Calculated properties

* clean (100) facet of the cubic polymorph of TaN (distorted structure), surface Ta atom (bonded to 5 N, and to O of the adsorbate; 0.6 Å below the adsorbate-free surface's top heavy atom; one of 2 alike) beside reacted HCOOH (split into CHO2 (on Ta) and H (on N)), adsorption density 0.65 nm⁻²: RPBE ΔSCF on r²SCAN+rVV10 geometries (remark: its lab check passed, but had no case like this; the thin slab distorts; the surface is metastable, as it has a lower form; the slab is probably too thin, so it may be 0.4 eV off; its calibration, in a metal, may not carry over; other products may be lower) Ta 4f7/2 core-level binding energy (CLBE, Fermi-level reference, aligned to one measured peak) 23.91 eV